Simulation summary

| Formula | Case | Theory | Remark | Core-level Zr 3d5/2 binding-energy shift (relative to the substrate's own line) [eV] | Initial-state part of the Zr 3d5/2 shift (relative to the substrate's own line) [eV] | Final-state (screening) part of the Zr 3d5/2 shift (relative to the substrate's own line) [eV] |
|---|---|---|---|---|---|---|
| hydroxyl-covered monoclinic ZrO₂(1̄11) with a bridging OH density of 4.5 × 10¹⁴ cm⁻² | surface Zr atom (bonded to 6 O, and to N of the adsorbate; 1.6 Å below the adsorbate-free surface's top heavy atom) beside intact adsorbed N2H4, θ = 0.75 nm⁻² | r²SCAN ΔSCF on r²SCAN+rVV10 geometries | its lab check passed, but had no case like this; less sure for a transition metal in a compound | -0.27 | -0.38 | 0.11 |